Simulation summary

* low-density a-InGaZnO4 model with ρ = 5.53 g·cm⁻³, O atom (bonded to 1 In, 1 Ga and 1 Zn; to 2 In, 1 Ga and 1 Zn without the defect; 2.94 Å from the defect) at an O vacancy holding two H (charge +2; as one H on metal and a hydroxyl; the missing O was bonded to 1 In and 2 Ga; nearest metals Ga at 1.7 Å, In at 2.2 Å, Ga at 2.5 Å, Zn at 3.0 Å and Ga at 3.5 Å): DFT (r2SCAN) (remark: such values missed their lab check; a learned potential made the glass) C_Q(¹⁷O) 4.16 MHz, quadrupole asymmetry parameter η 0.33
* (2×1) reconstruction of clean Si(001), band of the rock of SiH3 bonded to Ge (2 modes per cell) at the reacting site after the step SiH4(g) → SiH3* + H* (at neighbouring atoms of two dimers in one row (bare Ge and bare Ge)), 2.4 nm² surface cell: r²SCAN+rVV10 (remark: not checked against measurements; this method's intensities are noisy on Si and Ge, and weak ones by twofold or more; the product may have lower forms) absolute IR intensity A per cell (E-field perpendicular to the surface) 0.6 km/mol